Simulation summary

5-atom iridium cluster on the (111) surface of copper, lowest-lying isomer found, unreacted with the support by RPBE (remark: the same calculation in r2SCAN+rVV10 missed its lab check; a larger cell may hold a lower, longer shape) -> energy released per atom when isolated adatoms aggregate into the cluster (positive if exothermic) 1.35 eV, adatom detachment energy (one atom, final state an isolated adatom) 1.61 eV, ΔE per atom relative to bulk metal 1.59 eV, per-atom atomisation energy of the adsorbed cluster into gas-phase atoms, leaving the clean slab 4.94 eV, energy cost of dividing into two surface-bound clusters with 3 and 2 atoms 2.33 eV
4-atom Ag cluster on Ru(0001), with a full layer of H in fcc hollows, lowest-lying isomer found, unreacted with the support by r2SCAN+rVV10 (remark: this method missed its lab check) -> energy released per atom when isolated adatoms aggregate into the cluster (positive if exothermic) 0.39 eV, adatom detachment energy (one atom, final state an isolated adatom) 0.66 eV, ΔE per atom relative to bulk metal 0.78 eV, per-atom atomisation energy of the adsorbed cluster into gas-phase atoms, leaving the clean slab 2.39 eV, energy cost of dividing into two surface-bound clusters with 2 and 2 atoms 1.14 eV
adsorbed Ir 3-mer on O-modified Mo(110) (2×1 adlayer, θ = 1/2, threefold-coordinated sites), minimum-energy geometry found, adsorbate–surface reaction allowed by PBEsol (remark: the same calculation in r2SCAN+rVV10 missed its lab check; may include a change of the surface itself; it reacts with the surface, and a lower structure may well be missing) -> energy released per atom when isolated adatoms aggregate into the cluster (positive if exothermic) 1.04 eV, ΔE per atom relative to bulk metal 0.70 eV, per-atom atomisation energy of the adsorbed cluster into gas-phase atoms, leaving the clean slab 7.68 eV
Mo_4 on O-terminated TiN(111), O filling every site of the next N layer, lowest-lying isomer found, unreacted with the support by PBEsol (remark: the same calculation in r2SCAN+rVV10 missed its lab check; an idealized termination) -> energy released per atom when isolated adatoms aggregate into the cluster (positive if exothermic) 0.47 eV, adatom detachment energy (one atom, final state an isolated adatom) 1.40 eV, ΔE per atom relative to bulk metal 2.66 eV, per-atom atomisation energy of the adsorbed cluster into gas-phase atoms, leaving the clean slab 4.46 eV, energy cost of dividing into two surface-bound clusters with 2 and 2 atoms 2.75 eV
4-atom Mo nucleus on low-cristobalite SiO₂(101) carrying 4.9 Si-H surface species per nm², lowest-lying isomer found, unreacted with the support by rev-vdW-DF2 (remark: the same calculation in r2SCAN+rVV10 missed its lab check; rests on an intact structure that is metastable against reacting with the surface; the heaped form may be barely stable, or a saddle) -> energy released per atom when isolated adatoms aggregate into the cluster (positive if exothermic) 3.03 eV, ΔE per atom relative to bulk metal 3.51 eV, per-atom atomisation energy of the adsorbed cluster into gas-phase atoms, leaving the clean slab 3.25 eV, energy cost of dividing into two surface-bound clusters with 2 and 2 atoms 3.42 eV
Pd_6 on single-layer WSe₂, lowest-lying isomer found, unreacted with the support by PBEsol (remark: the same calculation in r2SCAN+rVV10 missed its lab check) -> energy released per atom when isolated adatoms aggregate into the cluster (positive if exothermic) 0.39 eV, adatom detachment energy (one atom, final state an isolated adatom) 0.74 eV, ΔE per atom relative to bulk metal 1.67 eV, per-atom atomisation energy of the adsorbed cluster into gas-phase atoms, leaving the clean slab 2.78 eV, energy cost of dividing into two surface-bound clusters with 4 and 2 atoms 1.23 eV, energy cost of dividing into two surface-bound clusters with 3 and 3 atoms 1.13 eV
Cu_6 on Si(100)-(2×1) fully terminated by H at one H per dimer atom, lowest-lying isomer found, unreacted with the support by rev-vdW-DF2 (remark: the same calculation in r2SCAN+rVV10 missed its lab check; an atom lies within the surface; includes the cost of raising sunken adatoms to the surface; rests on an intact structure that is metastable against reacting with the surface) -> energy released per atom when isolated adatoms aggregate into the cluster (positive if exothermic) 0.70 eV, adatom detachment energy (one atom, final state an isolated adatom) 0.99 eV
3-atom Mo nanocluster on the (0001) face of 4H-SiC, with one hydrogen atom bound to each outermost silicon atom, minimum-energy geometry found, adsorbate–surface reaction allowed by PBEsol (remark: the same calculation in r2SCAN+rVV10 missed its lab check; it reacts with the surface, and a lower structure may well be missing) -> energy released per atom when isolated adatoms aggregate into the cluster (positive if exothermic) 1.85 eV, ΔE per atom relative to bulk metal 2.66 eV, per-atom atomisation energy of the adsorbed cluster into gas-phase atoms, leaving the clean slab 4.46 eV
a 5-atom W cluster on bare tetragonal W2N(001), of the β-Mo2N type, lowest form found, unreacted with the surface by PBEsol (remark: the same calculation in r2SCAN+rVV10 missed its lab check; rests on an intact structure that is metastable against reacting with the surface; the surface is metastable, as it has a lower form) -> energy released per atom when isolated adatoms aggregate into the cluster (positive if exothermic) 0.90 eV, adatom detachment energy (one atom, final state an isolated adatom) 1.35 eV, ΔE per atom relative to bulk metal 1.58 eV, per-atom atomisation energy of the adsorbed cluster into gas-phase atoms, leaving the clean slab 7.56 eV, energy cost of dividing into two surface-bound clusters with 3 and 2 atoms 2.06 eV
a 4-atom Au cluster on monolayer 1T-HfS2, lowest form found, unreacted with the surface by HSE06+D3(BJ)//r2SCAN+rVV10 (remark: the same calculation in r2SCAN+rVV10 missed its lab check; rests on an intact structure that is metastable against reacting with the surface; the program warned about an electronic state) -> energy released per atom when isolated adatoms aggregate into the cluster (positive if exothermic) 1.07 eV
a 4-atom Mo cluster on bare TaC(100), lowest form found, unreacted with the surface by RPBE (remark: the same calculation in r2SCAN+rVV10 missed its lab check) -> energy released per atom when isolated adatoms aggregate into the cluster (positive if exothermic) 1.61 eV, adatom detachment energy (one atom, final state an isolated adatom) 2.87 eV, ΔE per atom relative to bulk metal 1.24 eV, per-atom atomisation energy of the adsorbed cluster into gas-phase atoms, leaving the clean slab 4.41 eV, energy cost of dividing into two surface-bound clusters with 2 and 2 atoms 2.51 eV
Ru_2/AlN(101̄0) (clean surface), lowest-lying isomer found, unreacted with the support by PBEsol (remark: the same calculation in r2SCAN+rVV10 missed its lab check) -> energy released per atom when isolated adatoms aggregate into the cluster (positive if exothermic) 0.89 eV, adatom detachment energy (one atom, final state an isolated adatom) 1.78 eV, ΔE per atom relative to bulk metal 2.88 eV, per-atom atomisation energy of the adsorbed cluster into gas-phase atoms, leaving the clean slab 4.89 eV